We ran r2SCAN meta-GGA on ZnLaNi₂As₂ [P-3m1, trigonal] and found that its density is 7.764 g/cm³, its mean distance to the nearest neighbour is 2.559 Å, its lattice constant a is 4.077 Å, its lattice constant c is 7.006 Å and its mean distance from the Zn site to its 12 nearest neighbours is 2.679 Å.

When BaIrPdO₆ [P312, trigonal] (-2.4% (0001) biaxial strain) is calculated with MS1, the magnetic moment is 0.33 μB/atom.

When TiCuGeSi [P4/nmm] is calculated with DFT (PBEsol), the resistivity at 300 K is 23.4 μΩ cm.

We ran r2SCAN meta-GGA on Ti₂GeO [R3m, rhombohedral] (remark: without LO-TO splitting) and found that its highest zone-center phonon is 477 cm-1.